compound & case & method & remark & result \\
\hline
Ru(0001) (clean surface) & reaction Hf(NMe2)4 → C8H23HfN4* + H* (by C-H scission; Hf(NMe2)4 = tetrakis(dimethylamido)hafnium) at a full inhibitor layer of 1,3-dimethylimidazol-2-ylidene (bound by IMe → C5H7N2* + ½ H2; 3.8 per nm²), in-plane cell area 1.57 nm² & r²SCAN+rVV10 & - & d(C–H) of the reacting pair at the TS 1.89 Å; d(H–Ru) of the reacting pair at the TS 1.86 Å; d(C–Ru) of the reacting pair at the TS 3.65 Å \\
W(110) (clean surface) & reaction Ru(EtCp)2 → C14H17Ru* + H* (by C-H scission; Ru(EtCp)2 = bis(ethylcyclopentadienyl)ruthenium) at a full inhibitor layer of (dimethylamino)trimethylsilane (bound by SiMe3(NMe2) → SiC5H14N* + ½ H2; 2.0 per nm²), in-plane cell area 1.48 nm² & r²SCAN+rVV10 & the inhibitors move aside, over an unknown barrier & d(C–H) of the reacting pair at the TS 1.42 Å; d(H–W) of the reacting pair at the TS 1.79 Å; d(C–W) of the reacting pair at the TS 2.43 Å \\